formula & symmetry & system & method & result \\
\hline
B$_3$GaN$_2$P$_2$ & No. 8 & neutral B antisite on the Ga site (3-fold site), supercell of 32 atoms & MS-B86bl & density of states within about 0.4 eV of the Fermi level 0.114 states/eV per atom \\
SrY4Se5 & R-3m & neutral Y vacancy (site 1 of 2), 30-atom cell & TM & density of states within about 0.4 eV of the Fermi level 0.357 states/eV per atom \\
HfMgPdPt & No. 216 & neutral Hf antisite on the Pt site, supercell of 32 atoms & DFT (PBEsol) & density of states within about 0.4 eV of the Fermi level 0.627 states/eV per atom \\
FeIr$_2$Zn & No. 123 & Pt at the Ir position, 1 out of 16 & DFT (r2SCAN) & density of states within about 0.4 eV of the Fermi level 0.636 states/eV per atom; net spin moment of the cell 0.001 μB; largest spin moment on one atom 3.027 μB \\
Al$_4$C$_5$Zr$_2$ & No. 12 & - & revTPSS & density of states within about 0.4 eV of the Fermi level 0.171 states/eV per atom \\
Al$_6$Cu$_2$Mo & No. 164 & - & DFT (PBEsol) & density of states within about 0.4 eV of the Fermi level 0.425 states/eV per atom \\
AlB2-type YB2 & P6/mmm & - & DFT (PBEsol) & density of states within about 0.4 eV of the Fermi level 0.357 states/eV per atom \\
InSTi$_2$ & No. 160 & - & DFT (LDA) & density of states within about 0.4 eV of the Fermi level 0.765 states/eV per atom \\